DFT results

Task: estimate the HSE06 result for NaCd2AlS4 in I-42m (on the lattice of NaMg2AlS4).
Answer: theoretical band gap 3.29 eV